Simulation summary

m-HfO2, Au incorporated on the Hf sublattice | HSE06 | distance from the Au atom to its nearest neighbour, O (charge -3) 1.97 Å | displacement of the Au atom from the lattice site (charge -3) 1.22 Å